Within r²SCAN+rVV10, monoclinic ZrO2, space group P21/c (εxx = εyy = +2% referred to the polar phase's (011) plane, this phase's own lowest-energy orientation) is found to have an average transverse effective charge Z*T of Zr of 5.33 e and an average transverse effective charge Z*T of O of -2.66 e.